transition-state theory on optB88-vdW//r²SCAN+rVV10 (no better than guessing on published processes) predicts that the initial uptake of bis(ethylcyclopentadienyl)ruthenium after the inhibitor butylphosphonic acid (100 Pa; a layer with a one-molecule gap in each cell wherever it stays) on bare ruthenium(0001) versus amorphous HfO2, OH coverage 6.7 nm⁻² (precursor partial pressure 10 Pa) (remark: r2SCAN+rVV10 missed its lab check on sticking probabilities; first steps on ideal surfaces, not a film's selectivity; one patch of a glass that a learned potential made; this approach missed its lab check on selectivity; uptake on HfO2 is rough; uptake on Ru(0001) is rough) has a log10 of the ratio of the uptake rate on Ru(0001) to that on HfO2 at 150 °C of -18.1.